Simulation summary

DFT-r2SCAN gives Ru₃Ca₂O₈ (C2/m, No. 12) a calculated E_g^dir of 0.40 eV. DFT-r2SCAN gives the point defect V_C⁰ in Nb₂HfC₂ (R3m, No. 160) (in the carbon-rich limit) a defect formation energy of 2.37 eV. r²SCAN+rVV10 predicts that Pt₂RbTe₃ (R-3m, No. 166) has a density ρ of 7.75 g/cm^3, a ΔE vs. competing phases of -23 meV atom⁻¹ and an energy of cohesion of 4.08 eV atom⁻¹. DFT-r2SCAN predicts that the point defect Gaᵢ in Zr₈ZnN₄ (I4/m, No. 87) (remark: with one Zn atom pushed out of its site, for that concentration alone, with the framework broken) has a Ga–host binding energy for a single guest atom of -0.16 eV. DFT-r2SCAN gives InSrBaSbO₆ (F-43m, No. 216) a magnetization M of 0.00 μB per atom. DFT-r2SCAN predicts that AgBaO₂ (P4/mmm, No. 123) has an E_f of -1.63 eV atom⁻¹. DFT-r2SCAN predicts that a (0 0 1) slab of Cu₂GeTe₃ (copper germanium telluride) (Cc, No. 9) has a surface energy per unit area of 0.31 J m⁻². r²SCAN+rVV10 predicts that a (2 1 1) slab of BiGa₃N₂₀O₅₆ (I-4, No. 82) (remark: may be polar) has a surface energy per unit area of 0.26 J m⁻². HSE06+D3 gives InAl2N3 (Cmc21) an atomic volume of 11.5 Å^3/atom. DFT-HSE06 gives TaGaBa₄O₈ (Cmmm, No. 65) a calculated E_g^dir of 4.84 eV. DFT-r2SCAN gives Sc₄Sb₃Se (Cmmm, No. 65) an atomic volume of 24.2 Å^3/atom. r²SCAN+rVV10 gives Bi7FeSb24Se48 (Cm) a density ρ of 6.04 g/cm^3, a ΔE vs. competing phases of 35 meV atom⁻¹, an energy of cohesion of 3.03 eV atom⁻¹ and a N(E_F) of 0.00 per eV per atom.